formula	space group	system	functional	result
NiAl₂S₄	C2/m	at the lattice parameters of NiCr₂S₄	PBEsol+DMFT	largest paramagnetic-state d-shell local moment at long times 0.663 Bohr magnetons; highest instantaneous on-site magnetic moment of the d electrons 1.177 Bohr magnetons; effective mass enhancement 2.197
Pt₂AuSn₄	R3̄m	-	PET-OMAD-S (machine-learned potential)	cell volume per atom 21.7 Å3/atom
ordered In₀.₂Ga₀.₈As₀.₆Sb₀.₄	R3m	-	PET-OMat-S (machine-learned potential)	bulk modulus B0 50 GPa
La₂Sn₂Ge	Cmcm	-	MACE-MPA-0 (machine-learned potential)	formation enthalpy -0.68 eV atom⁻¹
Cd₅BeS₃Se₃	P3m1	-	PET-MAD-S 1.6 (machine-learned potential)	cell volume per atom 25.1 Å3/atom
K₂FeRuO₆	R3m	[0001] axis strained uniaxially by -1%	DFT (PBEsol)	N(E) within ~0.2 eV of EF 0.349 states/eV per atom; near-EF spin polarization -24.15 %; maximum local spin moment 1.154 Bohr magnetons; E_strain 0.437 meV per atom; uniaxial stress (tension positive) -0.669 GPa
Ca₂PbBr₆	P3̄1m	-	HSE06+D3	cell volume per atom 34.8 Å3/atom
Au₆BBi₂	Fm3̄m	-	PET-OMat-S (machine-learned potential)	softest optical mode frequency at q = 0 (negative if unstable) 14.68 cm^-1